Computed values

the reaction CH3NHCCH2* → CH2CNHCH2* + H* on Ru(0001) / RPBE//rev-vdW-DF2 / Ea from the adsorbed reactant 0.86 eV
MoO2Cl2* → MoO2Cl* + Cl* on Mo(111) / r2SCAN+rVV10//rev-vdW-DF2 (remark: the same calculation in rev-vdW-DF2 missed its lab check; the barrier may be too low, as DFT didn't follow the whole path; it probably has a faster way to split) / Ea from the adsorbed reactant 0.13 eV / TS energy vs. gas-phase reactant -6.70 eV